{"compound": "LiIn2CrF6", "space_group": "Fm-3m", "method": "HSE", "theoretical direct band gap [eV]": 3.20}
{"compound": "Y3Pt12Sn", "space_group": "P4/mmm", "method": "r²SCAN", "volume [Å³/atom]": 17}
{"compound": "cubic CaAuBi", "method": "r2SCAN+rVV10", "remark": "metallic, and in good metals electrons carry most of the heat", "charge-carrier thermal conductivity LσT at room temperature calculated with r²SCAN [W m-1 K-1]": 20, "bulk-to-shear modulus ratio": 2.11, "speed of sound (longitudinal) [km/s]": 3.30, "transverse wave speed cT [km/s]": 1.78, "vm [km/s]": 1.98, "θD [K]": 197, "glass limit of κ_lat [W m-1 K-1]": 0.42}
{"compound": "Zn2(OH)3Cl", "space_group": "Pnma", "method": "r²SCAN", "non-SOC r2SCAN band gap [eV]": 3.44}
{"compound": "RbTa3O6(SeO3)2", "space_group": "P-3m1", "method": "r2SCAN shifted to the HSE06 gap", "refractive index n (λ → ∞)": 1.95, "ε∞": 3.80, "real part of the complex refractive index at 589 nm": 2.00, "birefringence Δn at long wavelengths": 0.174, "589 nm birefringence": 0.196, "Abbe number Vd": 27}
{"compound": "V6InSi", "space_group": "Pm-3", "method": "r²SCAN", "zz component of the V electric-field-gradient tensor in its principal axis system [×10²¹ V/m²]": 2.36, "EFG asymmetry parameter η at the V site": 0.44, "V quadrupolar coupling magnitude [MHz]": 2.97, "highest zero-field quadrupole resonance frequency of the V nuclei [MHz]": 0.624, "zz component of the In electric-field-gradient tensor in its principal axis system [×10²¹ V/m²]": 0.71, "EFG asymmetry parameter η at the In site": 0.23}
{"compound": "Hg3MoSe2F6", "space_group": "P-1", "method": "r2SCAN+U", "volume [Å³/atom]": 19}
{"compound": "Mn3FeN3", "space_group": "P63/mmc", "method": "r²SCAN", "occupation n_3d per Mn atom": 5.3, "manganese 3d band centre (filled states only, Fermi level at zero) [eV]": -3.51, "occupation n_3d per Fe atom": 6.3, "iron 3d band centre (filled states only, Fermi level at zero) [eV]": -3.46, "occupation n_2p per N atom": 4.4, "nitrogen 2p band centre (filled states only, Fermi level at zero) [eV]": -5.34}
{"compound": "Y8P3Te4Se", "space_group": "R-3m", "method": "r2SCAN+rVV10", "mean interband ε″ (800–2500 nm)": 9.1}
{"compound": "Cs4KMg3F12", "space_group": "Im-3m", "method": "r²SCAN", "mean Bader charge on cesium atoms [e]": 0.92, "mean Bader charge on potassium atoms [e]": 0.88, "mean Bader charge on magnesium atoms [e]": 1.80, "mean Bader charge on fluorine atoms [e]": -0.83}
{"compound": "Mg3Pd5", "space_group": "Cmmm", "method": "r²SCAN", "formation energy per atom [eV atom⁻¹]": -0.6}
{"compound": "Y5SbS4", "space_group": "Immm", "method": "r²SCAN", "unscreened intraband plasma energy [eV]": 5.09, "lowest of the three principal unscreened plasma energies [eV]": 4.09, "lowest-energy plasmon [eV]": 17.03, "LSPR quality factor −ε′/ε″ (λ = 633 nm)": 1.2, "solar-weighted absorptance of an optically thick sample [%]": 39, "luminous transmittance of a 10 nm thick film [%]": 76}
{"compound": "MgTi4Ir5", "space_group": "P4/mmm", "method": "r²SCAN", "occupation n_3d per Ti atom": 2.8, "titanium 3d band centre (filled states only, Fermi level at zero) [eV]": -3.16, "occupation n_5d per Ir atom": 8.1, "iridium 5d band centre (filled states only, Fermi level at zero) [eV]": -3.62}
{"compound": "Bi4FeAl7O18", "space_group": "P2", "method": "r2SCAN+U", "volume [Å³/atom]": 12}
{"compound": "ordered Zr0.5Ti0.5O2", "space_group": "I4_1md", "method": "r²SCAN", "bulk-to-shear modulus ratio": 2.22, "speed of sound (longitudinal) [km/s]": 8.58, "transverse wave speed cT [km/s]": 4.55, "vm [km/s]": 5.09, "θD [K]": 669, "glass limit of κ_lat [W m-1 K-1]": 1.9}
{"compound": "CsAgOsCl6", "space_group": "C2", "method": "r2SCAN+rVV10", "average QTAIM atomic volume of Cs [Å^3]": 39.1, "average QTAIM atomic volume of Ag [Å^3]": 20.6, "average QTAIM atomic volume of Os [Å^3]": 13.7, "average QTAIM atomic volume of Cl [Å^3]": 30.0}